cubic Zn₃N₂ (trizinc dinitride) (Ia3̄), Fe on the Zn site, site fraction 1/24 by r2SCAN+rVV10 -> net spin moment of the cell 4.074 μB, largest spin moment on one atom 3.220 μB